DFT (r2SCAN) predicts that CaRu2B6 (Immm) has a real part of the dielectric constant at a wavelength of 633 nm of 0.48 and an imaginary part of the dielectric function at 633 nm of 19.